First-principles data

Formula; Case; Method; Remark; Result
extra H atom at an interstitial site near the amorphous HfO₂/amorphous InGa₃Zn₂O₈ interface; distance to interface 1 = 0.2 Å, in a-InGa₃Zn₂O₈, CN(O) = 1 at q = +1, CN(Hf) = 1 and CN(Zn) = 1 at q = -1; DFT-HSE06; "one site in one model; one charge is only metastable; this method missed its lab check"; "transition level above valence band of amorphous InGa3Zn2O8 (+1/0) 5.95 eV; transition level below conduction band of amorphous InGa3Zn2O8 (+1/0) -3.09 eV; transition level above valence band of amorphous HfO2 (+1/0) 5.39 eV; transition level below conduction band of amorphous HfO2 (+1/0) 0.16 eV; transition level above valence band of amorphous InGa3Zn2O8 (+1/-1) 4.07 eV; transition level below conduction band of amorphous InGa3Zn2O8 (+1/-1) -1.21 eV"
oxygen vacancy (V_O) close to the interface between amorphous Al₂O₃ and amorphous InGa₃Zn₂O₈; 3.1 Å from interface 2 in a-Al₂O₃, coordinated by 3 Al; TASK; "one site in one model; one charge is only metastable; the same calculation in HSE06 missed its lab check"; transition level above valence band of amorphous InGa3Zn2O8 (+1/0) 3.02 eV